According to r2SCAN meta-GGA, substitutional vanadium on the indium site (6-fold site) in trigonal In3 Pd2 (P-3m1, #164) (1 out of 18) has a lattice constant a of 4.560 Å, a lattice constant c of 5.517 Å, a mean distance from the doped site to its 6 nearest neighbours of 2.774 Å and a change in volume per atom of -0.503 %.